Simulation summary

amorphous oxide of In and Ga in the atomic ratio 1:2, O atom (bonded to 2 In and 1 Ga; 2.69 Å from the defect) at interstitial H (charge -1; as a hydroxyl; nearest metals Ga at 2.5 Å, In at 2.7 Å, Ga at 3.1 Å, In at 3.2 Å and Ga at 3.2 Å) by LAK on r2SCAN geometries (remark: such values missed their lab check; a learned potential made the glass; the structure isn't a minimum in HSE06; metals trap two of the electrons, and in HSE06 such forms are almost never as stable as charge +1; includes a lasting rearrangement of the glass) -> C_Q (e²qQ/h) of ¹⁷O 5.44 MHz